First-principles data

CdZn2Te3 in P3m1 by HSE06@PBE → calculated band gap 1.5 eV
24R-CSi in R3m, No. 160, In_Si center (site 6 of 8), doped with 12.5% indium by LDA (remark: doubtful) → net spin moment of the cell 0.210 μB, largest spin moment on one atom 0.099 μB
CoO3Y (11-20) surface in R-3c, No. 167, 10.6 Å thick by PBE (remark: doubtful: it includes the strain energy of another functional's geometry) → surface energy 1.1 J/m²
ordered Ga0.25Al0.75As0.5Sb0.25P0.25 in Pm, No. 6, Mg_Ga center, 1 of 4 replaced by PBE (remark: doubtful) → substitution energy 0.3 eV
BiCdPSn in R3m, No. 160 by PBE → density of states within about 0.4 eV of the Fermi level 0.087 states/eV per atom
NbSb2 (0 1 0) surface in C2/m, No. 12, 3.6 Å thick by PBEsol → mean distance to the nearest neighbour 2.653 Å, distance between the film's outermost nuclei 3.170 Å, shortest distance between two atoms 2.647 Å
ordered Ge0.9375Si0.0625 in P3m1, No. 156, v_Ge× center (site 10 of 15), calculated in a cell of 48 atoms by PBE → mean outward shift of the defect site's first shell of neighbours -0.363 Å, largest shift of a host atom 0.376 Å
Ag3Al4 in C2/m, (100) surface, 17.2 Å film by EAM (force field) → surface energy 1.1 J/m²